Simulation summary

DFT (PBEsol) run on Ta3Nb2Pt (Cmmm) finished: ΔEf = -0.26 eV/atom
DFT-LDA run on ZrTaAu8 (Cmmm) finished: ΔEf = -0.18 eV/atom
r2SCAN meta-GGA run on AgInGeSe4 (I-4) finished: ΔEf = -0.45 eV/atom
HSE06 hybrid DFT run on SrGeF6 (R-3m) finished: ΔEf = -3.19 eV/atom
HSE06 hybrid DFT run on Ni4ZnGaN2 (P-6m2) finished: ΔEf = 0.24 eV/atom
DFT-LDA run on Ba2Ag2Pd2Sb3 (I-4m2) (remark: doubtful: it includes the strain energy of another functional's geometry) finished: ΔEf = -0.60 eV/atom
r²SCAN-L run on Ti6Ge2Si (P-62m) finished: ΔEf = -0.64 eV/atom
DFT (PBEsol) run on CuMn2InTe4 (I-42m) finished: ΔEf = -0.09 eV/atom
vdW-DF-C09 run on Ba2GeO4 (I4/mmm) finished: ΔEf = -2.65 eV/atom
AM05 run on TaRh3 (I4/mmm) (remark: doubtful: it includes the strain energy of another functional's geometry) finished: ΔEf = -0.55 eV/atom
HSE06 hybrid DFT run on LiZnGe (P63/mmc) finished: ΔEf = -0.17 eV/atom
DFT (PBEsol) run on Na3SiTe3 (C2/m) finished: ΔEf = -0.64 eV/atom